With HSE06 hybrid DFT, we obtain for rubidium vacancy diffusion in rock-salt RbCl (singly negative) a migration barrier (one hop, over the shortest distance, 4.68 Å) of 0.63 eV.
Calculations on a defect pair of a hydrogen interstitial and a fluorine atom occupying an oxygen lattice site in ordered Hf0.5Zr0.5O2 (Pc) (chemically ordered alloy) with r2SCAN meta-GGA yield a transition level above valence band (+2/0) of 2.99 eV and a transition level above valence band (0/-2) of 4.25 eV.
With r2SCAN meta-GGA, we obtain for S as a dilute alloying solute in Nb4AlC3 (P6_3/mmc) (remark: it replaces C; with a chemical potential of -1.01 eV for the replaced atom) a heat of solution from its element of 0.22 eV.
With HSE06 hybrid DFT, we obtain for Sc on Zr's site in monoclinic ZrO2 (P21/c) a transition level above valence band (0/-1) of 0.58 eV and a transition level below conduction band (0/-1) of 4.62 eV.
With HSE06 hybrid DFT, we obtain for the (110) surface of MgNb2O4 (Pbcm) (ending in Nb2O over 3 O, from the bulk band edges) an electron affinity of 2.1 eV.
Calculations on Li on Zn's site in LiNbO3-type ZnSnO3 (R3c) with r²SCAN with HSE06 band edges yield a transition level above valence band (0/-1) of 0.79 eV and a transition level below conduction band (0/-1) of 2.35 eV.
Calculations on a randomly mixed alloy of Pt0.762Mo0.238S2 (P-3m1) with r²SCAN+rVV10 yield a volume of 19 Å³/atom.
Calculations on a tellurium-on-aluminum antisite defect in InAlTe3 (Cc) with r²SCAN+rVV10 with HSE06 band edges (remark: further charges may be stable) yield a unpaired electrons (charge +1) of 0.00, a unpaired electrons (charge 0) of 1, a unpaired electrons (charge -1) of 0.00 and a unpaired electrons (charge -3) of 0.00.
Calculations on an iron atom occupying a magnesium lattice site in Sr3Mg2Cu2As4 (P-3m1) with r²SCAN with HSE06 band edges yield a zero phonon line (hole capture at charge -1) of 0.55 eV, a relaxation energy (hole capture at charge -1) of 0.32 eV, a mean phonon energy (hole capture at charge -1) of 13 meV, a lower bound on the Huang Rhys factor (hole capture at charge -1) of 25.1 and a classical barrier to nonradiative capture (hole capture at charge -1) of 0.04 eV.
With DD-RSH-CAM, we obtain for a zinc vacancy defect in BaZn(CO3)F2 (P6_3/m) a transition level above valence band (-1/-2) of 3.43 eV and a transition level below conduction band (-1/-2) of 6.45 eV.
Calculations on S on P's site in AlSiP3 (Pnma) (site 4c at 0.11 0.25 0.09, in the growth that favours it most) with r²SCAN with HSE06 band edges yield a formation energy with Fermi level at valence band top (charge +1) of 0.23 eV, a formation energy with Fermi level at valence band top (charge 0) of 1.08 eV and a formation energy with Fermi level at valence band top (charge -1) of 2.33 eV.
Calculations on the BaSr5O6(111) surface (C2/m) (terminated by Sr2O2 over BaSrO2) with r2SCAN meta-GGA yield a filled surface states above valence top of 0.22 eV, an empty surface states below conduction bottom of 0.60 eV and a tensile surface stress averaged over directions of 0.6 N/m.
With r2SCAN meta-GGA, we obtain for a defect pair of a phosphorus atom occupying a silicon lattice site and a chlorine atom occupying a carbon lattice site in 4H-SiC (remark: Cl_C–P_Si(+4) may not be converged) a binding energy (positive if they attract) (Cl_C(+3) + P_Si(+1) → Cl_C–P_Si(+4)) of -1.92 eV.
With r²SCAN with HSE06 band edges, we obtain for an oxygen atom occupying a sulfur lattice site in HP3-SiS2 (optimal growth conditions for forming the defect) a formation energy with Fermi level in mid gap of 0.51 eV.
Calculations on the selenium self-interstitial in CaMgSe2 (R-3m) (optimal growth conditions for forming the defect) with r²SCAN with HSE06 band edges yield a formation energy with Fermi level at valence band top (charge +2) of 1.53 eV, a formation energy with Fermi level at valence band top (charge +1) of 1.86 eV, a formation energy with Fermi level at valence band top (charge 0) of 2.40 eV, a formation energy with Fermi level at valence band top (charge -1) of 5.26 eV and a formation energy with Fermi level at valence band top (charge -2) of 8.34 eV.
Calculations on arsenic diffusing interstitially in hexagonal La2O3 (singly negative) with r2SCAN meta-GGA (remark: The lowest form's or the saddle's largest moves, in the smaller cell and then in HSE06, add up to over 0.8 Å, so HSE06's value is less sure) yield a migration barrier (within the (0 0 1) plane) of 0.44 eV and a upper bound on the migration barrier (in all three dimensions) of 1.21 eV.